{"compound": "clean Ru(0001)", "system": "reaction [C4H10O3P]H* + RuCp2 → [C4H10O3P]Ru(C5H5)* + CpH (RuCp2 = bis(cyclopentadienyl)ruthenium) at a full inhibitor layer of butylphosphonic acid (bound by BuPO3H2 → PC4H10O3* + ½ H2; 5.7 per nm²), less one molecule per cell,, supercell area of 1.57 nm²", "method": "optB88-vdW//r2SCAN+rVV10", "remark": "not checked against measurements; from a constrained structure, not a true saddle; the reference layer relaxed to a lower form", "transition-state energy (relative to the separated reactants) [eV]": 2.85, "activation barrier (from the adsorbed state) [eV]": 3.50}
{"compound": "clean (100) surface of TiN", "system": "reaction Ru(tmm)(CO)3 → Ru(tmm)(CO)2* + CO* (Ru(tmm)(CO)3 = tricarbonyl(trimethylenemethane)ruthenium) at a full inhibitor layer of N,N-dimethylaniline (bound by PhNMe2 → C8H10N* + ½ H2; 2.2 per nm²), less one molecule per cell,, supercell area of 1.78 nm²", "method": "r2SCAN+rVV10", "remark": "not checked against measurements; its electronic state is in doubt", "transition-state energy (relative to the separated reactants) [eV]": -0.71, "activation barrier (from the adsorbed state) [eV]": 0.34, "shift of the transition-state energy by the inhibitor (inhibited less uninhibited surface, each at its best site) [eV]": 0.06, "reaction energy (from the separated reactants to the adsorbed products) [eV]": -1.05}
{"compound": "methylated a-SiO2 (SiOCH model) with 2.8 Si-CH3 and 1.4 OH per nm²", "system": "reaction O-[C5H13O2Si]* + MoO2Cl2 → O-MoO2Cl* + [C5H13O2Si]Cl at a full inhibitor layer of trimethoxy(propyl)silane (bound by Si(nPr)(OMe)3 + H* → SiC5H13O2* + CH4O; 0.7 per nm²), supercell area of 1.45 nm²", "method": "HSE06-D3(BJ)//r2SCAN+rVV10", "remark": "not checked against measurements; one patch of a glass that a learned potential made; the slab may have a lower form", "transition-state energy (relative to the separated reactants) [eV]": 0.79, "activation barrier (from the adsorbed state) [eV]": 1.34, "reaction energy (from the separated reactants to the adsorbed products) [eV]": -0.19, "reaction energy (from the separated reactants to the separated products) [eV]": 0.58}
{"compound": "model native oxide of Mo: a-MoO3, 4.1 OH nm⁻²", "system": "reaction Hacac → acac* + H* (by O-H scission; Hacac = acetylacetone (enol)), supercell area of 1.46 nm²", "method": "rev-vdW-DF2//r2SCAN+rVV10", "remark": "r2SCAN+rVV10 missed its lab check on barriers; one patch of a glass that a learned potential made", "transition-state energy (relative to the separated reactants) [eV]": -0.43}
{"compound": "amorphous Si3N4 with 4.3 NH2 and 4.3 NH per nm²", "system": "reaction N-H* + HfCp2Me2 → N-Hf(C5H5)2Me* + CH4 (HfCp2Me2 = bis(cyclopentadienyl)dimethylhafnium) at a full inhibitor layer of acetylacetone (enol) (bound by Hacac + NH2* → C5H7O2* + NH3; 3.4 per nm²), less one molecule per cell,, 1.16 nm² cell", "method": "rev-vdW-DF2//r2SCAN+rVV10", "remark": "not checked against measurements; its edge-sharing tetrahedra may be unusually reactive; one patch of a glass that a learned potential made; the slab has a lower form", "transition-state energy (relative to the separated reactants) [eV]": 2.11, "activation barrier (from the adsorbed state) [eV]": 2.81, "shift of the transition-state energy by the inhibitor (inhibited less uninhibited surface, each at its best site) [eV]": 1.93, "reaction energy (from the separated reactants to the adsorbed products) [eV]": 0.76, "reaction energy (from the separated reactants to the separated products) [eV]": -0.24}
{"compound": "hydroxylated monoclinic ZrO2(-111) facet bearing 4.5 bridging OH groups per square nanometer", "system": "reaction O-[C5H13O2Si]* + MoO2Cl2 → O-MoO2Cl* + [C5H13O2Si]Cl* at a full inhibitor layer of trimethoxy(propyl)silane (bound by Si(nPr)(OMe)3 + H* → SiC5H13O2* + CH4O; 2.3 per nm²), less one molecule per cell,, supercell area of 1.33 nm²", "method": "HSE06-D3(BJ)//r2SCAN+rVV10", "remark": "not checked against measurements", "transition-state energy (relative to the separated reactants) [eV]": -0.42, "activation barrier (from the adsorbed state) [eV]": 2.27, "reaction energy (from the separated reactants to the adsorbed products) [eV]": -1.61}
{"compound": "amorphous HfO2 with 6.7 OH/nm²", "system": "reaction O-H* + Hf(MeCp)2Me(OMe) → O-Hf(MeCp)2(OMe)* + CH4 (Hf(MeCp)2Me(OMe) = methoxo(methyl)bis(methylcyclopentadienyl)hafnium) at a full inhibitor layer of trimethoxy(propyl)silane (bound by Si(nPr)(OMe)3 + H* → SiC5H13O2* + CH4O; 2.5 per nm²), supercell area of 1.19 nm²", "method": "HSE06-D3(BJ)//r2SCAN+rVV10", "remark": "not checked against measurements; from a constrained structure, not a true saddle; one patch of a glass that a learned potential made", "transition-state energy (relative to the separated reactants) [eV]": 4.02, "activation barrier (from the adsorbed state) [eV]": 4.86, "shift of the transition-state energy by the inhibitor (inhibited less uninhibited surface, each at its best site) [eV]": 4.68}
{"compound": "clean Mo(110)", "system": "reaction [C5H14NSi]* + SiH2(NEt2)2 → NEt2* + [C5H14NSi]SiH2(NEt2)* (SiH2(NEt2)2 = bis(diethylamino)silane) at a full inhibitor layer of (dimethylamino)trimethylsilane (bound by SiMe3(NMe2) → SiC5H14N* + ½ H2; 2.0 per nm²), supercell area of 1.54 nm²", "method": "optB88-vdW//r2SCAN+rVV10", "remark": "not checked against measurements; from a constrained structure, not a true saddle", "transition-state energy (relative to the separated reactants) [eV]": 2.67, "activation barrier (from the adsorbed state) [eV]": 3.46}
{"compound": "carbon-doped oxide (SiCOH) with two CH3 for every three Si (amorphous Si27C18O45H54 model)", "system": "reaction Si-O + CH3OH → Si-OCH3 + H-O of one molecule with one Si-O bond, representative scissile bond of 1.62 Å, attacked Si center 4-fold coordinated by O, departing O 2-fold by Si with a bond angle of 145°", "method": "r2SCAN on r2SCAN+rVV10 geometries", "remark": "barely checked against measurements; the glass is a bond-switching model; probably about 0.2 eV too low, to judge by coupled cluster on molecules", "transition-state energy (relative to the free gas and the empty glass) [eV]": 1.64, "activation barrier (from the molecule's lowest state beside the bond) [eV]": 1.88}
{"compound": "amorphous Al2O3 with 7.2 OH/nm²", "system": "reaction HBpin → B(pin)* + H* (HBpin = pinacolborane), supercell area of 1.11 nm²", "method": "ωB97M-V//r2SCAN+rVV10", "remark": "r2SCAN+rVV10 missed its lab check on barriers; one patch of a glass that a learned potential made; the slab has a lower form", "transition-state energy (relative to the separated reactants) [eV]": -0.52}
{"compound": "bare Cu(111)", "system": "reaction CoCp2 → C10H9Co* + H* (by C-H scission; CoCp2 = bis(cyclopentadienyl)cobalt) at a full inhibitor layer of acetylacetone (enol) (bound by Hacac → C5H7O2* + ½ H2; 2.7 per nm²), 1.48 nm² cell", "method": "r2SCAN+rVV10", "remark": "not checked against measurements; the inhibitors move aside, over an unknown barrier", "transition-state energy (relative to the separated reactants) [eV]": 0.90, "activation barrier (from the adsorbed state) [eV]": 1.62, "shift of the transition-state energy by the inhibitor (inhibited less uninhibited surface, each at its best site) [eV]": 1.02, "reaction energy (from the separated reactants to the adsorbed products) [eV]": -0.15}
{"compound": "clean W(110)", "system": "reaction [S]* + Mo(MeCp)(CO)2(NO) → [S]Mo(MeCp)(CO)(NO)* + CO (Mo(MeCp)(CO)2(NO) = dicarbonyl(methylcyclopentadienyl)(nitrosyl)molybdenum) at a full inhibitor layer of butanethiol (bound by BuSH → C4H9* + S* + ½ H2; 2.7 per nm²), supercell area of 1.48 nm²", "method": "rev-vdW-DF2//r2SCAN+rVV10", "remark": "not checked against measurements", "transition-state energy (relative to the separated reactants) [eV]": 0.95, "activation barrier (from the adsorbed state) [eV]": 1.64, "reaction energy (from the separated reactants to the adsorbed products) [eV]": -1.08, "reaction energy (from the separated reactants to the separated products) [eV]": 0.93}
{"compound": "BPSG with an atomic ratio B:P:Si = 3:2:14 (modeled as Si28B6P4O75)", "system": "reaction P-O + NH3 → P-NH2 + H-O of one molecule with one P-O bond, attack at P in 4-fold O coordination, leaving O attached to 1 B and 1 P with a bond angle of 110°, at one 1.56 Å bond selected for a low-energy TS", "method": "PBE0-D3(BJ) on r2SCAN+rVV10 geometries", "remark": "barely checked against measurements; the glass is a bond-switching model; other bonds change too; probably about 0.2 eV too low, to judge by coupled cluster on molecules; the highest of 2 saddles; includes a lasting rearrangement of the glass", "transition-state energy (relative to the free gas and the empty glass) [eV]": 0.95}